DFT results

compound	space group	theory	remark	energy of mixing from Ag3PS4 and Ag3PTe4 in the Pmn21 structure [meV/atom]
ordered Ag₃PTe₀.₅S₃.₅	Pm	PBEsol+D3	doubtful: it includes the strain energy of another functional's geometry	9.965